{"formula": "hydroxylated m-HfO2(001) at a bridging OH coverage of 7.6 nm⁻²", "case": "Cl atom (bonded to Si, and to Hf of the surface; accepting an H bond from O; one of 2 alike) of intact adsorbed SiCl4, coverage 0.95 per nm²", "xc": "r²SCAN on r²SCAN+rVV10 geometries", "atoms-in-molecules (AIM) charge on Cl in the ground state [e]": -0.72, "Bader charge on Cl in the core-hole state, including the charge of the hole [e]": -0.01, "screening electrons gained by the adsorbate with the core hole (Bader count, which overstates charge transfer)": 0.17, "full span of initial-state Cl 2p3/2 XPS shifts within the set of like atoms (highest − lowest) [eV]": 0.16}
{"formula": "bulk InSb (F-43m) in which 3.12% of the indium sites are occupied by zinc (impurity density 4.5×10²⁰ cm⁻³)", "case": "periodic array of neutral dopants, at the undoped r2SCAN+rVV10 lattice, no spin-orbit coupling", "xc": "LAK on r²SCAN geometries", "remark": "not checked against measurements", "hole Fermi energy E_v − E_F of the undoped host at equal hole density in the rigid-band approximation [eV]": 0.198, "g(E_F) of the undoped host in the rigid-band model at equal hole concentration [per eV per cm³]": 3.6e+21}
{"formula": "gaseous CF3CHFCHF2", "case": "name: 1,1,1,2,3,3-hexafluoropropane", "xc": "binary-encounter-Bethe (BEB) theory on G0W0 levels//ωB97X-D3(BJ)", "remark": "not checked against measurements", "ionization rate constant K_iz for Maxwellian electrons at T_e = 2 eV [m³/s]": 2.6e-17, "ionization rate constant K_iz for Maxwellian electrons at T_e = 3 eV [m³/s]": 4.5e-16, "ionization rate constant K_iz for Maxwellian electrons at T_e = 5 eV [m³/s]": 5.4e-15, "ionization rate constant K_iz for Maxwellian electrons at T_e = 10 eV [m³/s]": 4.6e-14}
{"formula": "the aqueous cleavage of the Si-Si bond of Si(SiH3)3-SiH3 (a cluster model of silicon) by OH⁻", "case": "3 further explicit waters, etchant at 1 mol/L, associative path", "xc": "r²SCAN-D4/SMD//B3LYP-D4", "remark": "this method missed its lab check; the change with temperature is unreliable", "log10 of the per-bond transition state theory rate in s⁻¹ at 80 °C in 1 M etchant": 3.3}
{"formula": "reaction Ni(CH2CHCH2)(Cp)* → Ni(Cp)* + CH2CHCH2* on Ni/Si-terminated NiSi(111) precovered with 5.2 Cl per nm²", "case": "1.16 nm² cell", "xc": "optB88-vdW//rev-vdW-DF2", "remark": "the same calculation in rev-vdW-DF2 missed its lab check on clean surfaces' barriers; the layer rearranges into a higher form than its reference, and a lower one may exist; the search may have missed a lower arrangement of the layer", "E_a from the adsorbed reactant [eV]": 0.88, "transition-state energy referenced to the vapour-phase reactant [eV]": 0.02}
{"formula": "clean Pt(111)", "case": "ordered monolayer of the thiol C11H25NS (R-SH → RS* + ½ H2, R = 11-aminoundecyl), 4.28 molecules per nm², 2 per cell", "xc": "r²SCAN+rVV10 on rev-vdW-DF2 geometries", "remark": "not checked against measurements", "monolayer formation energy per molecule from the uncoated substrate and the vapor (negative values favorable) [eV]": -2.67, "WF of the uncoated surface [eV]": 5.84}
{"formula": "B at the Σ3(110) twist GB in bcc W", "case": "interstitial, 4.69 solute atoms per nm²", "xc": "PBEsol+SOC + Landauer transport", "remark": "the same calculation in r2SCAN missed its lab check on pure metals' clean boundaries; the functionals differ widely on the added resistance; may not be converged", "impurity-induced excess boundary resistance (resistance × area) [fΩ m²]": 0.22, "ASR (area-specific resistance) [fΩ m²]": 1.86, "average reflection probability R [%]": 58.3, "Landauer conductance per unit area [×10¹⁵ S/m²]": 0.3131}
{"formula": "reaction Ti(N(CH3)2)3(NH2)(Cp)* → Ti(N(CH3)2)3(Cp)* + NH2* on N/Ti-terminated TiN(100)", "xc": "RPBE//rev-vdW-DF2", "remark": "this method puts whole depositions too far uphill", "ΔE of reaction with adsorbates at infinite separation [eV]": 0.18}
{"formula": "hydroxylated (010) surface of β-Ga2O3 with terminal and bridging OH densities of 5.8 and 5.8 nm⁻², respectively", "case": "reaction OH* + EtOH → OEt* + H2O (surface group's replacement), 1.37 nm² cell", "xc": "r²SCAN+rVV10", "remark": "not checked against measurements", "energy of adsorption before reaction, with negative values for bound states [eV]": -1.11, "reaction energy ΔE, separated reactants → separated products [eV]": -0.09, "reaction energy ΔE, separated reactants → adsorbed products (before desorption) [eV]": -0.71, "E_des of the gaseous product [eV]": 0.62}
{"formula": "clean Al(111)", "case": "ordered monolayer of the amine C4H11N (R-NH2 → RNH2*, R = butyl), 4.84 molecules per nm², 1 per cell", "xc": "BEEF-vdW on rev-vdW-DF2 geometries", "remark": "this kind of calculation missed its lab check; such changes were mostly too negative; a thicker slab binds a little more weakly; its size may be too small, as electrons can leak through the layer", "ΔΦ [eV]": -2.35}
{"formula": "AlH2(acetylacetonate) adsorbed on Al-terminated Ni2Al3(10-11)", "case": "acac: acetylacetonate", "xc": "rev-vdW-DF2", "remark": "a bond is so stretched that an adsorbate may be little more than its pieces", "shortest bond from adsorbate Al to surface Al [angstrom]": 2.77, "d_min(C–Al), adsorbate C to surface Al [angstrom]": 2.15, "d_min(O–Al), adsorbate O to surface Al [angstrom]": 1.84, "d_min(H–Al), adsorbate H to surface Al [angstrom]": 1.67, "r_max(C–C), adsorbate-internal bonds [angstrom]": 1.52, "length of the longest Al-O bond within the adsorbed species [angstrom]": 1.93}
{"formula": "α-cristobalite SiO2(101) with a single-silanol density of 4.9 nm⁻²", "case": "reaction O-SiH3* + AcOH → O-SiH2(OAc)* + H2 (co-reactant's ligand exchange; following O-H* + SiH3(NiPr2) → O-SiH3* + HNiPr2; the grafted Si is bonded to one O of the surface), 1.63 nm² cell", "xc": "RPBE//r²SCAN+rVV10", "remark": "r2SCAN+rVV10 missed its lab check on barriers", "activation energy E_a measured from the adsorbed state [eV]": 1.36, "energy of the activated complex with the isolated reactants taken as zero [eV]": 1.10, "back-reaction barrier from the surface-bound products [eV]": 1.67}